Computed values

surface reaction MoO₂(ad) → MoO(ad) + O(ad) on the Si termination of tetragonal MoSi₂(112) in the presence of preadsorbed Si (16.9 atoms per nm²), surface cell area 1.24 nm² by RPBE//rev-vdW-DF2 (remark: the surface itself rearranges; the layer rearranges into a lower form than its reference; the layer has a lower arrangement that the search missed; the barrier may be far too high, as the path may not begin at the reactant's lowest pose; the saddle has no imaginary mode on a rigid slab; counts from the reactant's rearranged layer) => Ea from the adsorbed reactant 0.37 eV, reverse reaction barrier with respect to separately adsorbed products 0.64 eV
ethylcyclopentadiene dehydrogenation (EtCpH* → EtCp* + H*) on Rh(100), EtCpH: 1-ethylcyclopentadiene by RPBE//rev-vdW-DF2 => Ea from the adsorbed reactant 0.20 eV, Ea,app (from the gas-phase reactant) -0.58 eV
reaction Ru(cod)(CO)3* → Ru(CO)3* + cod* on Ru(0001) precovered with 7.5 O per nm², 1.59 nm² cell, cod: 1,5-cyclooctadiene by RPBE//rev-vdW-DF2 (remark: a ligand is bound by another atom than usual; the barrier may be far too high, as the path may not begin at the reactant's lowest pose; only an estimate, as no saddle converged) => Ea from the adsorbed reactant 0.95 eV
elementary step CH₃CH(CH₃)OH* → CH₃CH(CH₂)OH* + H* on Cl-covered Ir(111) with 7.8 preadsorbed Cl atoms per nm², surface cell area 1.03 nm² by r2SCAN+rVV10//rev-vdW-DF2 (remark: the same calculation in rev-vdW-DF2 missed its lab check on clean surfaces' barriers; the layer rearranges into a higher form than its reference, and a lower one may exist; the search may have missed a lower arrangement of the layer) => Ea from the adsorbed reactant 1.04 eV, Ea,app (from the gas-phase reactant) 0.31 eV, ΔEa,app (covered − clean), with gas-phase reference states 0.82 eV
cyclo[CH(SiCl₃)CHCHCHCH]* + * → cyclo[CH(SiCl₂)CHCHCHCH]* + Cl* on Si/Ti-terminated TiSi₂(131) in the C54 structure, Miller indices referred to axes with a < b < c by optB88-vdW//rev-vdW-DF2 (remark: the same calculation in rev-vdW-DF2 missed its lab check) => Ea from the adsorbed reactant 0.44 eV, Ea,app (from the gas-phase reactant) -1.46 eV
cleavage of SiH₃Cl* into SiH₃* + Cl* on a Mo₃Si(110) slab terminated by Si and pre-covered by 3.7 PF₃ per nm², surface cell area 1.35 nm² by r2SCAN+rVV10//rev-vdW-DF2 (remark: the same calculation in rev-vdW-DF2 missed its lab check on clean surfaces' barriers; the layer rearranges into a higher form than its reference, and a lower one may exist) => Ea from the adsorbed reactant 0.40 eV, reverse reaction barrier with respect to separately adsorbed products 0.39 eV, Ea,app (from the gas-phase reactant) -0.64 eV, ΔEa,app (covered − clean), with gas-phase reference states 0.82 eV
the reaction Al(iPr-amd)* → Al* + iPr-amd* on Al/Cu-terminated θ-CuAl2(101), iPr-amd: N,N'-diisopropylacetamidinate by r2SCAN+rVV10//rev-vdW-DF2 (remark: the same calculation in rev-vdW-DF2 missed its lab check; the saddle has no imaginary mode on a rigid slab; the surface itself rearranges) => Ea from the adsorbed reactant 0.71 eV
CHNH* → CNH* + H* step on Al-terminated D0₂₃-ZrAl₃(110) by rev-vdW-DF2 (remark: this method missed its lab check; a much lower path may exist) => Ea from the adsorbed reactant 1.44 eV
the reaction Ru(C2H5)Cl(CO)3* → RuCl(CO)3* + C2H5* on Al/Ru-terminated RuAl(110) by rev-vdW-DF2 (remark: this method missed its lab check; a ligand is bound by another atom than usual) => Ea from the adsorbed reactant 1.61 eV
the reaction Ni(iPr-amd)2* → Ni(CH3CH(CH2)NC(CH3)NCH(CH3)CH3)(iPr-amd)* + H* on Al/Ni-terminated NiAl(110) precovered with 0.6 iPr-amd per nm², 1.64 nm² cell, iPr-amd: N,N'-diisopropylacetamidinate by RPBE//rev-vdW-DF2 (remark: the layer rearranges into a higher form than its reference, and a lower one may exist; the reactant is unbound in this method, so this means little) => Ea from the adsorbed reactant 1.14 eV
decomposition of adsorbed Mo(CH₂CHCHCH₂)(CH₂CHCCH₂) to adsorbed Mo(CH₂CHCHCH₂) and adsorbed CH₂CHCCH₂ on the Mo(110) surface by rev-vdW-DF2 (remark: this method missed its lab check) => Ea from the adsorbed reactant 0.72 eV
dissociation of adsorbed HCN into CH* and N* on Al-terminated Ni₂Al₃(101̄1) by RPBE//rev-vdW-DF2 => Ea from the adsorbed reactant 1.37 eV, Ea,app (from the gas-phase reactant) -0.36 eV
cleavage of SiHCl₃* into SiCl₃* + H* on a NiSi₂(111) slab terminated by Si and pre-covered by 7.8 CO per nm², surface cell area 1.15 nm² by rev-vdW-DF2 (remark: this method missed its lab check on clean surfaces' barriers; the surface itself rearranges; the layer rearranges into a lower form than its reference; the layer has a lower arrangement that the search missed; counts from the reactant's rearranged layer; the top may be too high, as its layer is in a higher form than the reactant's; the layer is metastable; only an estimate, as no saddle converged) => Ea from the adsorbed reactant 1.74 eV
the reaction HCl* → Cl* + H* on Si-terminated IrSi(011) (axes b < a < c) precovered with 10.2 P per nm², 1.57 nm² cell by rev-vdW-DF2 (remark: this method missed its lab check on clean surfaces' barriers; the surface itself rearranges) => Ea from the adsorbed reactant 0.52 eV, Ea,app (from the gas-phase reactant) 0.26 eV, ΔEa,app (covered − clean), with gas-phase reference states 0.52 eV
cleavage of AlH(CH₃)₂* into Al(CH₃)₂* + H* on an Al₃Ti(110) slab terminated by Al and pre-covered by 3.6 CH₃CH(CH₃)O per nm², surface cell area 1.4 nm² by optB88-vdW//rev-vdW-DF2 (remark: the same calculation in rev-vdW-DF2 missed its lab check on clean surfaces' barriers; the layer rearranges into a higher form than its reference, and a lower one may exist; an adsorbed state may be short-lived; the barrier may be too low, as DFT didn't follow the whole path) => Ea from the adsorbed reactant 0.92 eV, reverse reaction barrier with respect to separately adsorbed products 1.53 eV
reaction Sc(N(CH3)2)3* → Sc(CH3NCH2)(N(CH3)2)2* + H* on Al/Sc-terminated Al3Sc(111) precovered with 15.3 Al per nm², surface cell area 2.03 nm² by RPBE//rev-vdW-DF2 (remark: the surface itself rearranges; an adsorbed state may be short-lived; the barrier may be far too high, as the path may not begin at the reactant's lowest pose; only an estimate, as no saddle converged) => Ea from the adsorbed reactant 1.47 eV